compound & space group & case & theory & remark & result \\
\hline
Fe$_2$Ni$_3$Pt$_2$ & No. 139 & - & BEEF-vdW & - & density of states within about 0.2 eV of the Fermi level 1.170 states/eV per atom; spin polarisation near the Fermi level -66.66 %; largest spin moment on one atom 2.740 μB \\
TiAgZnIn & P4mm & (110) surface, 6.3 Å film & HSEsol & - & density of states within about 0.2 eV of the Fermi level 0.609 states/eV per atom \\
Mo$_2$Ta & No. 123 & - & DFT (PBEsol) & - & density of states within about 0.2 eV of the Fermi level 0.469 states/eV per atom; shear modulus (Hill average) 107.9 GPa; Young's modulus (Hill average) 284.2 GPa; elastic constant C11 446.8 GPa; elastic constant C12 163.3 GPa; elastic constant C13 165.3 GPa \\
In2GaP2As & P-3m1 & (10-10) surface, 9.9 Å film & DFT (PBEsol) & - & density of states within about 0.2 eV of the Fermi level 0.268 states/eV per atom \\
AgCu & No. 166 & (11-20) facet, 8.3 Å film & WC & doubtful & density of states within about 0.2 eV of the Fermi level 0.321 states/eV per atom \\
Zr2InAl & P4/mmm & (110) surface, 8.6 Å film & DFT (r2SCAN) & - & density of states within about 0.2 eV of the Fermi level 0.814 states/eV per atom \\
BaSr & Fd-3m & (311) surface, 11.5 Å film & hybrid DFT (HSE06) & - & density of states within about 0.2 eV of the Fermi level 1.296 states/eV per atom \\
Ca3Al2Si2 & Immm & (010) surface, 6.7 Å film & DFT (r2SCAN) & - & density of states within about 0.2 eV of the Fermi level 0.520 states/eV per atom \\